Relaxed structures from a DFT study of tricarbonyl(2,3-dimethylbutadiene)ruthenium adsorbed on TiN(111), with a full layer of O in the places of the next N

They can include metastable forms and reference structures, such as a clean host or a free molecule. Learned potentials proposed many of the starting structures, and made any amorphous part.

A slab (C9H10N36O27RuTi48), relaxed in r2SCAN+rVV10 with the first 48 atoms held:
131
Lattice="10.3475 0 0 -5.1737 8.9612 0 0 0 30" pbc="T T F"
O 1.725 0 5
O 6.898 0 5
O -0.862 1.494 5
O 4.311 1.494 5
O 1.725 2.987 5
O 6.898 2.987 5
O -0.862 4.481 5
O 4.311 4.481 5
O -3.449 5.974 5
O 1.725 5.974 5
O -0.862 7.468 5
O 4.311 7.468 5
Ti 3.449 0 5.95
Ti 8.623 0 5.95
Ti 0.862 1.494 5.95
Ti 6.036 1.494 5.95
Ti -1.725 2.987 5.95
Ti 3.449 2.987 5.95
Ti 0.862 4.481 5.95
Ti 6.036 4.481 5.95
Ti -1.725 5.974 5.95
Ti 3.449 5.974 5.95
Ti -4.311 7.468 5.95
Ti 0.862 7.468 5.95
N 0 0 7.17
N 5.174 0 7.17
N 2.587 1.494 7.17
N 7.761 1.494 7.17
N 0 2.987 7.17
N 5.174 2.987 7.17
N -2.587 4.481 7.17
N 2.587 4.481 7.17
N 0 5.974 7.17
N 5.174 5.974 7.17
N -2.587 7.468 7.17
N 2.587 7.468 7.17
Ti 1.725 0 8.389
Ti 6.898 0 8.389
Ti -0.862 1.494 8.389
Ti 4.311 1.494 8.389
Ti 1.725 2.987 8.389
Ti 6.898 2.987 8.389
Ti -0.862 4.481 8.389
Ti 4.311 4.481 8.389
Ti -3.449 5.974 8.389
Ti 1.725 5.974 8.389
Ti -0.862 7.468 8.389
Ti 4.311 7.468 8.389
N 3.45 0.001 9.609
N 8.624 0.001 9.61
N 0.863 1.495 9.609
N 6.037 1.495 9.608
N -1.724 2.989 9.61
N 3.45 2.989 9.609
N 0.863 4.482 9.61
N 6.037 4.482 9.61
N -1.724 5.976 9.609
N 3.45 5.976 9.61
N -4.311 7.469 9.61
N 0.863 7.469 9.61
Ti 0.003 0.003 10.822
Ti 5.176 0.003 10.82
Ti 2.587 1.496 10.819
Ti 7.761 1.496 10.818
Ti 0.003 2.989 10.822
Ti 5.175 2.989 10.82
Ti -2.585 4.484 10.82
Ti 2.588 4.484 10.818
Ti 0 5.977 10.822
Ti 5.174 5.977 10.822
Ti -2.586 7.469 10.819
Ti 2.588 7.469 10.82
N 1.724 0.003 12.059
N 6.899 0.002 12.058
N -0.859 1.496 12.058
N 4.313 1.496 12.055
N 1.724 2.989 12.059
N 6.899 2.99 12.058
N -0.861 4.484 12.059
N 4.313 4.485 12.058
N -3.448 5.976 12.061
N 1.726 5.977 12.061
N -0.861 7.468 12.058
N 4.313 7.469 12.059
Ti 3.454 0.012 13.288
Ti 8.631 0.011 13.293
Ti 0.87 1.505 13.311
Ti 6.041 1.505 13.299
Ti -1.716 3 13.294
Ti 3.454 2.997 13.288
Ti 0.87 4.492 13.303
Ti 6.043 4.491 13.306
Ti -1.718 5.987 13.306
Ti 3.455 5.985 13.306
Ti -4.304 7.48 13.303
Ti 0.869 7.481 13.307
O 0.001 0.002 14.232
O 5.172 0.002 14.225
O 2.588 1.495 14.234
O 7.763 1.495 14.227
O 0 2.988 14.232
O 5.172 2.988 14.224
O -2.586 4.481 14.232
O 2.589 4.481 14.232
O 0.001 5.977 14.233
O 5.174 5.973 14.233
O -2.586 7.47 14.233
O 2.587 7.469 14.232
H 7.244 2.488 16.442
H 7.249 0.507 16.45
H 3.481 3.121 16.506
H -1.68 8.811 16.517
C 6.524 0.144 17.168
C 6.517 2.854 17.156
C 5.245 0.781 17.294
C 5.242 2.211 17.287
H 6.533 3.929 17.296
H 1.373 8.031 17.317
C 3.989 3.013 17.47
C -1.177 8.935 17.482
H 4.225 4.016 17.825
H -0.936 7.939 17.852
H 3.286 0.437 18.165
H 3.284 2.555 18.162
Ru 6.591 1.507 18.909
O -0.708 1.514 19.048
C 8.495 1.511 19.045
C 6.209 0.116 20.166
C 6.202 2.907 20.154
O 5.968 3.772 20.866
O 0.805 8.219 20.888
